DFT results

LC-ωPBE predicts that NaAgI6 (P-1, #2) (biaxially strained by +1.5% in the (001) plane) (remark: doubtful: it relaxed to a cell whose proportions differ from the given one's by over 8%) has a cell volume per atom of 48.9 Å3/atom.
PET-OMat-S (machine-learned potential) gives AlMo (I41/amd) a cell volume per atom of 15.1 Å3/atom.
LAK predicts that Hf3SnSe7Te (P3m1, #156) has a computed band-gap energy of 0.00 eV.
EAM (force field) predicts that FeCu7 (I4/mmm, #139) has a min. optical phonon freq. at Γ (imag. as negative) of 120.2 cm-1.
rMS-RPBEl gives MnCoIn (I4mm) a cell volume per atom of 15.1 Å3/atom.
LDA predicts that Sc6AsN5 (P31m, #157) (biaxially strained by -0.5% in the (0001) plane) has an E_strain of 0.090 meV atom⁻¹ and a mean in-plane stress (negative in compression) of -0.152 GPa.
r²SCAN+D3(BJ) predicts that C2H2N2S (Pnma) (at 8 GPa) has a min. optical phonon freq. at Γ (imag. as negative) of 26.23 cm-1.
HSE06 predicts that Al7PSb6 (I-4m2, #119) has an a of 4.292 Å, a c-axis length of 42.45 Å, a volumetric mass density of 4.037 g cm⁻³, an average nearest-neighbor distance of 2.616 Å, a smallest first-neighbour distance of phosphorus of 2.474 Å and a d_max from P to its first coordination shell of 2.474 Å.
rev-vdW-DF2 predicts that AlGaSe2Te (R3m) (at 8 GPa) has a DOS within ~0.2 eV of EF of 0.251 states/eV per atom.
In experiments on LaTaN2O (phase not stated), the optical gap is 2.0 eV (powder, diffuse reflectance onset). PBE0 gives LaTaN2O (Fmmm, #69) a computed band-gap energy of 2.32 eV.
HSE03 gives In5SbSe9 (P31m) a computed minimum direct energy gap of 1.450 eV.
HSE06 gives Ba2Sb2O7 (C2/m, #12) (in the unit cell of Ba2As2O7) a computed band-gap energy of 4.24 eV.
LDA gives CdSb2O6 (P-31m, #162) (remark: doubtful: it includes the strain energy of another functional's geometry) an E_f of -1.68 eV per atom.
r2SCAN predicts that Li2HfS2Se (C2/m) has a computed band-gap energy of 1.42 eV.
PBEsol gives ScTa2Sn4 (I4/mmm, #139) (remark: without LO-TO splitting) an ω_max(Γ) of 200 cm-1.
r²SCAN+D3(BJ) predicts that CuOF (C2/m) has an E_f of -0.83 eV per atom.